Simulation summary

Compound & Symmetry & Method & Remark & E$_{ads}$(H) − E$_{ads}$(OH) (RPBE) [eV] \\
\hline
Pt$_3$Ag$_2$P & P4$_3$32 & RPBE & −0.66 eV on another face & -0.12 \\